Simulation summary

We ran r2SCAN+rVV10 on the (110) surface of WAs (space group I41md) (4.7 Å film) and found that its work function Φ is 4.99 eV. When BaCuO$_{4}$ (space group P$\bar{1}$) is calculated with AM05, the calculated E$_{gap}$ is 0.88 eV. We ran PET-OMat-S (machine-learned potential) on Se substituting for Te (site 2 of 5) in Pt4S3Te5 (space group P3m1) (1 in 20) (remark: doubtful: it includes the strain energy of another functional's geometry) and found that its energy of substitution is 0.03 eV. When a (0001) slab of Ca$_{3}$InN$_{3}$ (space group P6$_{3}$/m) (12.5 Å thick) is calculated with BLYP (remark: doubtful: it includes the strain energy of another functional's geometry), the γ$_{surf}$ is 0.35 J m⁻². We ran rMS-RPBEl on Zr substituting for Ta in TaCoNiAl (space group F-43m) (1 in 8) and found that its average DOS within approximately ±0.4 eV of the Fermi level is 0.625 states/eV per atom, its spin polarization near E$_{F}$ is -42.86 %, its net spin magnetic moment per cell is 11.72 μB and its maximum local spin moment is 1.188 μB. When the (11-20) surface of RbNdO2 (space group R-3m) (3.6 Å film) is calculated with PBEsol, the EA is 1.57 eV. We ran EV93 on a sheet of MgTeMoO6 (space group P21212) (2 layers) (remark: doubtful) and found that its hole eff. mass (directional harmonic avg.) is 2.904 mₑ. When Fe$_{3}$CoPtNi$_{3}$ (space group Pmm2) is calculated with r²SCAN, the cell volume per atom is 11.8 A^3/atom. We ran r2SCAN+rVV10 on a (010) slab of MgNiSi (space group Pnma) (9.9 Å thick) and found that its average DOS within approximately ±0.2 eV of the Fermi level is 0.403 states/eV per atom. We ran vdW-DF3-opt1 on a Bi$_{\mathrm{Ge}}$ center in chalcopyrite CdGeAs$_{2}$ (site fraction 1/10) (remark: doubtful: it includes the strain energy of another functional's geometry) and found that its energy of substitution is 1.07 eV. When the (100) surface of Sc2Pd2Sn (space group P4/mbm) (7.5 Å film) is calculated with rev-vdW-DF2, the calculated E$_{gap}$ is 0.00 eV. We ran r²SCAN on a neutral P vacancy (site 3 of 5) in In2Al3P5 (space group Cm) (30-atom cell) and found that its average outward relaxation of the first-neighbor shell around the defect is -0.243 angstrom and its maximum host-atom displacement is 0.408 angstrom. We ran PBEsol on a (100) slab of Ti$_{2}$Zn$_{5}$Si (space group Pbam) (8.2 Å thick) and found that its average nearest-neighbor distance is 2.537 angstrom, its slab thickness between the outermost nuclei is 7.564 angstrom and its shortest interatomic distance d$_{min}$ is 2.474 angstrom. Experimentally, bulk AlPO4 (phase not stated) has an optical gap of 8.1 eV. When a (110) slab of low-cristobalite AlPO$_{4}$ (space group C222$_{1}$) (5.1 Å thick) is calculated with HSE06@PBE, the calculated E$_{gap}$ is 7.70 eV. We ran PBEsol on V$_{4}$ZnGeC$_{2}$ (space group P$\bar{6}$m2) and found that its heat of formation is -0.50 eV/atom. When a neutral Te vacancy (next to 6 Bi) in Ge2Bi2S2Te3 (space group R3m) (36-atom cell, from the pure elements) is calculated with rVV10, the ΔE$_{f}$ is 1.61 eV. We ran r²SCAN on a neutral Pb$_{\mathrm{P}}$ center in PbGeP$_{2}$O$_{8}$ (space group C2/c) (calculated in a cell of 48 atoms) and found that its net spin magnetic moment per cell is 1 μB and its maximum local spin moment is 0.405 μB. When the (110) surface of HfAuIn (space group I4/mmm) (4.8 Å film) is calculated with r2SCAN+SOC, the average DOS within approximately ±0.2 eV of the Fermi level is 0.796 states/eV per atom. When Cu substituting for Ir in Ca2RuIrSn4 (space group Amm2) (1 in 4) is calculated with HSE06, the energy of substitution is 1.07 eV. We ran PET-OMat-S (machine-learned potential) on Hf8Al (space group I4/mmm) and found that its B$_{0}$ is 98 GPa. When Zr substituting for Nb in HfNbMn2 (space group P4/mmm) (1 in 8) is calculated with r2SCAN+rVV10 (remark: doubtful: it includes the strain energy of another functional's geometry), the energy of substitution is 0.42 eV. We ran r²SCAN on Ca3AuSn3Ge2 (space group P31m) and found that its cell parameter a is 7.587 angstrom and its c is 4.453 angstrom. We ran HSE06 on a neutral V$_{\mathrm{La}}$ center in LaScPd$_{6}$ (space group P4/mmm) (32 atoms per supercell, pure elements as reference) (remark: doubtful: it includes the strain energy of another functional's geometry) and found that its ΔE$_{f}$ is 5.11 eV. When a (100) slab of CaCuAl (space group Pnma) (14.0 Å thick) is calculated with PBEsol, the calculated E$_{gap}$ is 0.00 eV. We ran PBEsol on a neutral O interstitial in Hf5Ti5Ge6 (space group Amm2) (32-atom cell, from the pure elements) and found that its ΔE$_{f}$ is -5.55 eV. We ran rVV10 on a Ta$_{\mathrm{Nb}}$ center in Y$_{2}$NbIr$_{3}$ (space group P6$_{3}$/mmc) (site fraction 1/6) and found that its average DOS within approximately ±0.4 eV of the Fermi level is 0.690 states/eV per atom. When a neutral V$_{\mathrm{O}}$ center (site 4 of 4) in LaYSc$_{2}$O$_{6}$ (space group Pmn2$_{1}$) (40 atoms per supercell, pure elements as reference) is calculated with SevenNet-l3i5+D3(BJ) (machine-learned potential), the ΔE$_{f}$ is 7.50 eV. We ran r2SCAN+rVV10 on a neutral V$_{\mathrm{Sb}}$ center (site 3 of 5) in Ga$_{5}$AlPSb$_{5}$ (space group P1) (24 atoms per supercell, pure elements as reference) (remark: doubtful) and found that its ΔE$_{f}$ is 2.66 eV. We ran PBEsol+U on a neutral V$_{\mathrm{Cd}}$ center in MgCdZn$_{2}$O$_{4}$ (space group P$\bar{4}$2m) (calculated in a cell of 32 atoms) and found that its net spin magnetic moment per cell is 2 μB and its maximum local spin moment is 0.295 μB. When a (11$\bar{2}$0) slab of Ti$_{4}$InBiN$_{2}$ (space group P$\bar{6}$m2) (6.4 Å thick) is calculated with r2SCAN+SOC (remark: doubtful: it includes the strain energy of another functional's geometry), the γ$_{surf}$ is 1.34 J m⁻². When Co$_{7}$Cu$_{3}$ (space group P$\bar{6}$m2) is calculated with SCAN+rVV10, the average DOS within approximately ±0.4 eV of the Fermi level is 0.669 states/eV per atom, the spin polarization near E$_{F}$ is -58.84 % and the maximum local spin moment is 1.824 μB. When a Sc$_{\mathrm{Ba}}$ center in BaSrHfZrO$_{6}$ (space group P2$_{1}$) (site fraction 1/4) is calculated with HSE06, the calculated maximum bandgap in the neighbourhood of the Fermi energy is 4.572 eV, the calculated gap between the highest occupied and lowest unoccupied levels is 0.661 eV, the net spin magnetic moment per cell is 1 μB and the maximum local spin moment is 0.431 μB.